First-principles data

At the GGA-PBEsol level, SrPbCl₄ (R3̄m, No. 166) (remark: doubtful) shows a directionally averaged hole effective mass (harmonic mean) of 1.276 m_0.
At the GGA-PBE level, ZrSi₃O₈ (Fmm2, No. 42) (remark: doubtful) shows a directionally averaged hole effective mass (harmonic mean) of 1.996 m_0.